First-principles data

compound & symmetry & functional & density of states within about 0.4 eV of the Fermi energy [states/eV per atom] \\
\hline
monoclinic Zr3TiN & C2/m, #12 & LDA & 1.022 \\